First-principles data

r²SCAN ΔSCF on r²SCAN+rVV10 geometries predicts that a surface Co atom (bonded to 9 Co, and to O and C of the adsorbate; 0.1 Å above the adsorbate-free surface's top heavy atom) beside the adsorbed product of the step W(CO)5* → W(CO)4* + CO* (earlier: W(CO)6 dissociates at its bond to CO) on clean Co(0001) surface (adsorbate coverage of 1.19 per nm²) (remark: its lab check passed, but had no case like this; its calibration, in a metal, may not carry over; the product may have lower forms; about the mean of a spin-split line) has a Co 2p3/2 BE (vs. E_F, one-point calibration to experiment) of 778.32 eV.